- SiO2 on Si0.75Ge0.25(001) strained to Si, Si atom (bonded to 3 Si at 2.36 to 2.38 Å and 1 Ge at 2.38 Å; 2.6 Å from the defect's centre; 3.2 Å into the Si0.75Ge0.25 from the interface) at interstitial H (charge -1; 3.4 Å into the Si0.75Ge0.25 from the interface) in a stack: PBEsol ΔSCF on HSE06 geometries (remark: atoms' shifts narrowly missed their lab check; one small model of the interface; the alloy is an ordered stand-in; the frozen core made Si's shifts 12% too large in test molecules) shift in the silicon 2p core-electron binding energy from its mean inside the pristine Si<sub>0.75</sub>Ge<sub>0.25</sub> -0.30 eV, initial-state (IS) core-level shift ΔE<sub>IS</sub> of Si 2p, with the mean binding energy inside the defect-free Si<sub>0.75</sub>Ge<sub>0.25</sub> taken as zero -0.28 eV, core-hole relaxation part of the Si 2p chemical shift with respect to the mean line inside the defect-free Si<sub>0.75</sub>Ge<sub>0.25</sub> -0.02 eV
- Si<sub>4</sub>O<sub>5</sub>N<sub>2</sub> (amorphous), reaction Si-N + H2O → Si-OH + H-N of one molecule with one Si-N bond, at one 1.84 Å bond picked for a low transition state and for a low product, with the attacked Si bonded to 3 O and 1 N, and the leaving N to 3 Si at angles of 110° and 142° to the bond: transition-state theory on r²SCAN+rVV10 (remark: not checked against measurements; a learned potential made the glass; rough, as the saddle's unstable mode wasn't resolved; no tunnelling or back reaction) log10 of the pre-exponential factor in s⁻¹ at 900 °C, including the zero-point contribution 13.0
- amorphous Ga-Zn-O with Ga:Zn = 5:1, O atom (bonded to 3 Ga; 3.43 Å from the defect) at interstitial H (charge -1; as H on metal; nearest metals Ga at 1.6 Å, Ga at 2.4 Å, Ga at 2.9 Å, Ga at 3.0 Å and Zn at 3.1 Å): LAK on r²SCAN geometries (remark: such values missed their lab check; a learned potential made the glass; usually not the lowest form at this charge) C_Q(¹⁷O) 5.36 MHz
- C_N at the 180° (10-10) domain wall in wurtzite AlN, the zigzag inversion boundary IDB*, charge -1, one defect per 185 Å² of wall: HSE06 on r²SCAN+rVV10 geometries (remark: not checked against measurements; uncorrected for its images' field, which can attract the wall) binding energy between defect and domain wall, E<sub>b</sub> > 0 for attraction 0.030 eV, defect energy offset between the two domains, magnitude 0.000 eV
- the aqueous cleavage of the Si-Si bond of Si(OH)3-SiH3 (a cluster model of silicon) by HF2⁻, 4 further explicit waters, etchant at 1 mol/L, associative path: LC-ωPBE-D3(BJ)/SMD//B3LYP-D4 (remark: this method missed its lab check) ΔG of the reactant complex vs. separated reactants (25 °C) 10.7 kJ/mol, free energy of the Si–F bond-forming transition state TS1 relative to the isolated reactants at 25 °C 46.6 kJ/mol, relative Gibbs energy of the intermediate adduct (25 °C, separated reactants taken as zero) 26.4 kJ/mol, Gibbs free energy change from the separate reactants to transition state 2 (Si–Si bond rupture with 3 H transfers) at 25 °C 72.2 kJ/mol, relative Gibbs energy of the post-reaction complex (25 °C, separated reactants as zero) -98.2 kJ/mol
- an N dangling bond (backed by two Si) near the interface of Si3N4 on Si(001), 3.3 Å into the amorphous Si3N4 from interface 1, total charge 0, reaction: N• + H2 → N-H + H: LC-ωPBE (remark: one path at one site in one model; the bonds that change differ from those named; an end point may not be fully relaxed; not checked against measurements) reaction energy for infinitely separated reactants and products -0.11 eV
- O-site N dopant in amorphous InGaZnO (In/Ga/Zn = 1/2/1), at an O site originally bonded to Ga at 1.82 Å, Ga at 1.85 Å, Ga at 2.09 Å: r2SCAN (remark: a learned potential made the glass; not checked against measurements, and a related check on crystals missed; a single hole may be bound too weakly; one site in one model; includes a lasting rearrangement of the glass) transition level ε(1+/0) measured down from the CBM 0.17 eV, transition level ε(0/1-) measured down from the CBM 0.61 eV, transition level ε(1+/0) measured from the VBM 1.23 eV, transition level ε(0/1-) measured from the VBM 0.80 eV
- the reaction CH2CHC* → CHCHC* + H* on Ni(111): RPBE//rev-vdW-DF2 (remark: not checked against measurements) reaction energy for separately adsorbed reactants and products 0.12 eV
- amorphous InGaZnO<sub>4</sub> with a low mass density of 5.24 g cm⁻³, O atom (bonded to 2 In and 1 Ga at 1.83 to 2.11 Å), defect-free, quenched sample 8: r2SCAN (remark: such values missed their lab check; a learned potential made the glass) C_Q(¹⁷O) 4.80 MHz, EFG asymmetry parameter η 0.16
- Si(111), with one H on each top Si atom, etch step (*Si)SiHCl2 + H(g) → *Si• + SiH2Cl2(g) (H• breaking the last Si-Si back bond), 1.15 nm² cell: HSE06-D3(BJ)//r²SCAN+rVV10 with a CCSD(T) cluster correction (remark: not checked against measurements) net reaction energy including product desorption, relative to the separated reactants -0.83 eV, energy of reaction from the isolated reactants to the adsorbed products, without desorption -1.16 eV, E<sub>des</sub>(product) 0.34 eV
- reaction Al(acac)(CH3)2* → Al(CH3)2* + acac* on Rh(111), acac: acetylacetonate: r²SCAN+rVV10//rev-vdW-DF2 (remark: the same calculation in rev-vdW-DF2 missed its lab check; a bond is so stretched that an adsorbate may be little more than its pieces; the slab's lower magnetic state isn't used) energy barrier for the surface reaction from the adsorbed initial state 1.21 eV
- two-atom system of uncharged H and Kr in free space, lowest electronic state found, relative to the separate atoms: scalar-relativistic ωB97M-V (remark: not checked against measurements) interaction energy ΔE<sub>int</sub> at 0.6 Å 58.12 eV, interaction energy ΔE<sub>int</sub> at 0.7 Å 35.56 eV, interaction energy ΔE<sub>int</sub> at 0.8 Å 22.23 eV, interaction energy ΔE<sub>int</sub> at 0.9 Å 14.38 eV, interaction energy ΔE<sub>int</sub> at 1 Å 9.721 eV, interaction energy ΔE<sub>int</sub> at 1.1 Å 6.830 eV
- the second transition state in the aqueous cleavage of the Si-Si bond of SiH2(OH)-Si(GeH3)3 (a cluster model of SiGe) by HF2⁻, 3 further explicit waters, etchant at 1 mol/L, associative path; at this point: Si-Si breaks: ωB97M-V/SMD//B3LYP-D4 Wiberg bond index of the Si–Si bond to the leaving group 0.23, intrinsic atomic orbital (IAO) charge on the Si center 1.36 e, leaving-silicon IAO charge -0.33 e
- gas-phase reaction GaH3(PH3) → GaH3 + PH3: CCSD(T)//PBE0-D3(BJ) bond dissociation enthalpy, ΔH_298 47.7 kJ/mol
- reaction dmap* + N2H4* → Hdmap* + NH2NH* on Cu(111), Hdmap: 1-dimethylamino-2-propanol, dmap: 1-dimethylamino-2-propoxide: optB88-vdW//rev-vdW-DF2 (remark: not checked against measurements) reaction energy for separately adsorbed reactants and products 0.39 eV
- unpassivated, adsorbate-free Ge(001) surface, 2×1, reaction AsH3(g) → AsH2* + H* (dissociative adsorption; AsH2 goes to the Ge atom and H to the Sn atom) at neighbouring atoms of two dimers in one row (bare Ge and bare Sn), 2.56 nm² cell: r²SCAN+rVV10 (remark: not checked against measurements) E<sub>rxn</sub> (product vs. separated reactants) -1.13 eV
- wurtzite CoO(0001) with 5.7 bridging OH per nm² (a model of cobalt's native oxide), reaction Ru(EtCp)2 → C14H17Ru* + H* (by C-H scission, and then H2O leaves to the gas; Ru(EtCp)2 = bis(ethylcyclopentadienyl)ruthenium) at a full inhibitor layer of acetylacetone (enol) (bound by Hacac + OH* → C5H7O2* + H2O; 2.8 per nm²), less one molecule per cell,, 1.40 nm² cell: r²SCAN+rVV10 (remark: not checked against measurements) reaction energy before product desorption, relative to the separated reactants 0.18 eV, energy of the separated products relative to the separated reactants 1.14 eV
- bixbyite In2O3 in Ia-3, N on O's site next to N on O's site, charge +1, spin 1/2, about C2 symmetry, nucleus: O with 4 In at 2.13 to 2.24 Å, 2.77 Å from the atom with the most spin, mean of 2 alike: r²SCAN on HSE06 geometries (remark: in a test radical the isotropic part was over 25% off the all-electron value) ¹⁷O A<sub>iso</sub> -16.2 MHz, ¹⁷O axial hyperfine parameter b with A∥ = a + 2b -4.65 MHz
- quartz (SiO<sub>2</sub>) in P3<sub>2</sub>21, defect pair of a H interstitial defect and a Si vacancy, charge -1: r2SCAN (remark: such values missed their lab check) initial-state chemical shift of the oxygen 1s binding energy for one atom 3.8 Å from the centre of the defect, referenced to the perfect lattice -0.78 eV, initial-state chemical shift of the oxygen 1s binding energy for one atom 4.0 Å from the centre of the defect, referenced to the perfect lattice -1.27 eV
- *CH<sub>3</sub>CH(CH<sub>3</sub>)CH<sub>3</sub> → *CH<sub>3</sub>CH(CH<sub>2</sub>)CH<sub>3</sub> + *H on the Al/Co-terminated CoAl(110) facet: harmonic transition-state theory on r²SCAN+rVV10//rev-vdW-DF2 (remark: the same calculation in rev-vdW-DF2 missed its lab check on barriers; the slab's lower magnetic state isn't used) log10 of the forward rate constant in s⁻¹ at 200 °C 6.5, log10 of the forward rate constant in s⁻¹ at 300 °C 7.5, log10 of the forward rate constant in s⁻¹ at 400 °C 8.2, log10 of the reverse rate constant in s⁻¹ at 300 °C, per site at unit coverages 3.5, log10 of the reactive sticking coefficient at 300 °C -3.5
- amorphous InGaZnO_x (In/Ga/Zn molar ratio 1/3/2), O atom (bonded to 2 Ga and 2 Zn; 3.97 Å from the defect) at an O vacancy holding one H (charge +1; as H on metal; the missing O was bonded to 1 In, 1 Ga and 2 Zn; nearest metals Ga at 1.7 Å, Zn at 2.1 Å, Zn at 2.3 Å, In at 2.8 Å and Ga at 3.5 Å): HSE06 on r²SCAN geometries (remark: such values missed their lab check; a learned potential made the glass) C_Q(¹⁷O) 1.32 MHz
- the aqueous equilibrium [Ce(HO2)2(H2O)5]²⁺ + HO2⁻ ⇌ [Ce(HO2)3(H2O)4]⁺ + H2O, ligand, in any protonation state: peroxide: ωB97M-V/C-PCM//B3LYP-D4 with no outer waters (remark: the same calculation in ωB97M-V/SMD missed its lab check) log10 of the association constant at 25 °C 32.2
- C<sub>2</sub>H<sub>4</sub> adsorbed on Si-terminated t-MoSi<sub>2</sub>(112): detailed balance with unit sticking on rev-vdW-DF2 (remark: this method missed its lab check on binding energies) log10 k<sub>des</sub>(200 °C) in s⁻¹ 3.8, log10 k<sub>des</sub>(300 °C) in s⁻¹ 6.1, log10 k<sub>des</sub>(400 °C) in s⁻¹ 7.7
- elementary step Ru(CO)<sub>2</sub>* + * → Ru(CO)* + CO* on Al-terminated RuAl(100): harmonic transition-state theory on rev-vdW-DF2 (remark: this method missed its lab check on barriers) log10 of the forward rate constant in s⁻¹ at 200 °C -8.7, log10 of the forward rate constant in s⁻¹ at 300 °C -5.1, log10 of the forward rate constant in s⁻¹ at 400 °C -2.5, log10 of the reverse rate constant in s⁻¹ at 300 °C, per site at unit coverages 6.9